{"compound": "orthorhombic Nb3MoO8", "space_group": "#65", "system": "biaxially strained by -2% in the (100) plane", "method": "GGA-PBEsol", "magnetic moment per atom [μB/atom]": 0.08}
{"compound": "tetragonal Sr4Mn6WO16", "space_group": "#119", "method": "r²SCAN", "magnetic moment per atom [μB/atom]": 0.89}
{"compound": "rhombohedral Co3SeSn2Te", "space_group": "#160", "method": "GGA-PBEsol", "magnetic moment per atom [μB/atom]": 0.09}
{"compound": "monoclinic Co3Ni4Fe", "space_group": "#10", "method": "WC", "magnetic moment per atom [μB/atom]": 1.25}